First-principles data

YMnCoB2 [I-4m2] was studied in r2SCAN, where its electric field gradient Vzz at Y equals -7.70 ×10²¹ V/m², its asymmetry parameter η of the Y EFG tensor equals 0.00, its electric field gradient Vzz at Mn equals 3.28 ×10²¹ V/m², its asymmetry parameter η of the Mn EFG tensor equals 0.00, its magnitude of e²qQ/h at the Mn site equals 26.2 MHz and its highest NQR transition frequency for Mn equals 7.86 MHz.